{"formula": "Rh growth on Rh(111) by thermal ALD, half-cycle A: Rh(acac)(CO)2, half-cycle B: B2H6", "case": "doses: 10 Pa for 2 s then 100 Pa for 10 s, with 5 s purges, acac: acetylacetonate", "xc": "a mean-field microkinetic model on r2SCAN+rVV10//rev-vdW-DF2 (worse than guessing on published processes)", "remark": "this model missed its lab check; the model has no sink for the precursor's carbon, so any that stays limits growth; saturation is unsure, as dense layers rebuild the surface; the slab's lower magnetic state isn't used; no growth of Rh, with solid B favoured; that may be false, as this functional puts deposition too far uphill", "net Rh gain per ALD cycle at a substrate temperature of 200 °C [atoms/nm²]": 0.00}